## In2BiTe3 (P-3m1), (10-10) surface, 11.5 Å film
PBEsol results
remark: doubtful
DOS within ~0.2 eV of EF: 0.243 states/eV per atom

## ordered Ta0.5Nb0.5Al3 (C2/m), (010)-oriented surface, 7.7 Å thick layer
PBEsol results
DOS within ~0.2 eV of EF: 0.572 states/eV per atom

## copper tin oxide (CuSnO2) (P4mm), atomically thin sheet, 1L nanosheet
LDA results
remark: doubtful
DOS within ~0.2 eV of EF: 0.221 states/eV per atom

## AlB2-type MoB2, (11-20)-oriented surface, 7.6 Å thick layer
rev-vdW-DF2 results
DOS within ~0.2 eV of EF: 0.646 states/eV per atom

## AuCuSb (Pmm2), (010) surface, 6.3 Å film
r²SCAN results
DOS within ~0.2 eV of EF: 0.511 states/eV per atom

## NbW intermetallic (Cmmm), (010)-oriented surface, 13.5 Å thick layer
PBE results
DOS within ~0.2 eV of EF: 0.776 states/eV per atom

## nickel sulfide (Ni3S2), (10-11)-oriented film, ~12 Å thick
AM05 results
DOS within ~0.2 eV of EF: 0.503 states/eV per atom

## TiPtSi2, (010) film, about 11 Å thick (on the ordered crystal's own axes), with Al for the outermost Si
PBE results
DOS within ~0.2 eV of EF: 0.737 states/eV per atom

## InGaSbAs (P3m1)
PBEsol results
DOS within ~0.2 eV of EF: 0.110 states/eV per atom

## NiZnSn2 intermetallic, (10-10)-oriented film, ~7 Å thick, outermost Sn replaced by In
PBEsol results
remark: doubtful
DOS within ~0.2 eV of EF: 0.558 states/eV per atom

## ordered Ga0.25Al0.75As (P-3m1), (11-20)-oriented surface, 7.5 Å thick layer
r²SCAN results
DOS within ~0.2 eV of EF: 0.290 states/eV per atom

## Fe2AsCl (P4mm), atomically thin sheet, 2-layer
PBE+D3(BJ) results
DOS within ~0.2 eV of EF: 0.449 states/eV per atom
spin polarisation in the vicinity of the Fermi level: 40.10 %
largest single-site spin moment (m_max): 2.338 μ_B